## reaction MoH2Cp2* → MoHCp2* + H* on Mo(110) precovered with 1.7 (Cp) per nm², 1.75 nm² surface supercell
rev-vdW-DF2 results
Mo-H bond length in the transition state (breaking bond): 2.35 Å
magnitude of the imaginary frequency at the transition state in the rigid-slab approximation: 496 cm-1
total net Bader charge of the adsorbed species in the TS geometry: -1.79 e
ZPE correction to the forward barrier: -0.04 eV